Simulation summary

RbAlHf2SO5 (No. 47)
functional: DFT (PBE)
remark: doubtful
directionally averaged hole effective mass (harmonic mean): 1.000 m0

ordered InSe0.5S0.5 (No. 156), two-dimensional (2D) nanosheet, 2L
functional: PBE+D3(BJ)
directionally averaged hole effective mass (harmonic mean): 2.648 m0

InAl3P2Sb2 (No. 25)
functional: DFT (PBE)
directionally averaged hole effective mass (harmonic mean): 0.171 m0
shear modulus (VRH average): 32.68 GPa
Hill-averaged Young's modulus: 82.63 GPa
highest zone-center phonon frequency of the computed cell: 363.2 cm⁻¹
Poisson's ratio from the Hill-averaged bulk and shear moduli: 0.264
Vickers hardness HV from an empirical formula: 4.935 GPa

HgZn3Te3Se (No. 8)
functional: DFT (PBEsol)
directionally averaged hole effective mass (harmonic mean): 0.125 m0
enthalpy of mixing ΔH_mix from the Cm end members HgZn3Se4 and HgZn3Te4: 12.53 meV atom⁻¹

MoCrO5S (No. 6)
functional: PBE+D3(BJ)
remark: doubtful
directionally averaged hole effective mass (harmonic mean): 2.221 m0

Ba2WTeO8 (No. 82)
functional: DFT (PBEsol)
remark: doubtful
directionally averaged hole effective mass (harmonic mean): 4.118 m0

Ga2TeS (R3m), sheet, 2 layers
functional: SCAN
directionally averaged hole effective mass (harmonic mean): 0.185 m0

Sc3InGa2N6 (No. 10)
functional: DFT (PBE)
directionally averaged hole effective mass (harmonic mean): 0.598 m0

Hf2ZrS4Te2 (No. 12), two-dimensional (2D) nanosheet, 1-layer
functional: optB88-vdW
directionally averaged hole effective mass (harmonic mean): 0.242 m0

TeMoO6 (No. 99)
functional: DFT (PBEsol)
remark: doubtful
directionally averaged hole effective mass (harmonic mean): 1.436 m0

SiGe3C2O2S2 (P1)
functional: LAK
remark: doubtful
directionally averaged hole effective mass (harmonic mean): 1.982 m0

Ag2Ti3TeP6O24 (R3)
functional: DFT (PBEsol)
directionally averaged hole effective mass (harmonic mean): 3.293 m0

NbSeSBr2 (No. 8)
functional: rev-vdW-DF2
directionally averaged hole effective mass (harmonic mean): 1.629 m0

HfGeO4 (No. 46)
functional: DFT (PBE)
remark: doubtful
directionally averaged hole effective mass (harmonic mean): 3.073 m0

Cd3HgSb4S8Cl4 (No. 6)
functional: DFT (PBE)
directionally averaged hole effective mass (harmonic mean): 1.886 m0
enthalpy of mixing ΔH_mix from the Pnma end members CdSbS2Cl and HgSbS2Cl: 1.963 meV atom⁻¹

SnSSe, two-dimensional (2D) nanosheet
functional: DFT-LDA
directionally averaged hole effective mass (harmonic mean): 0.379 m0

ordered SnS1.5Se0.5 (No. 8)
functional: GLLB-SC
remark: doubtful
directionally averaged hole effective mass (harmonic mean): 0.794 m0

ordered W0.5Mo0.5O3 (No. 26), two-dimensional (2D) nanosheet, 1-layer
functional: DFT (PBE)
directionally averaged hole effective mass (harmonic mean): 1.179 m0

Rb4WSeO6 (No. 143)
functional: DFT-LDA
remark: doubtful
directionally averaged hole effective mass (harmonic mean): 1.687 m0

Y2AlGaO6 (No. 148)
functional: revPBE
directionally averaged hole effective mass (harmonic mean): 1.093 m0

Al2InGaSe4, two-dimensional (2D) nanosheet
functional: PBE+D3(BJ)
remark: doubtful
directionally averaged hole effective mass (harmonic mean): 8.297 m0

Y2ScInN4 (R-3m)
functional: DFT (PBEsol)
directionally averaged hole effective mass (harmonic mean): 0.538 m0

CdZnW2O8 (No. 3)
functional: DFT-LDA
remark: doubtful
directionally averaged hole effective mass (harmonic mean): 1.049 m0

Al3InB2P2As4 (C2)
functional: PBE+D3(BJ)
directionally averaged hole effective mass (harmonic mean): 0.264 m0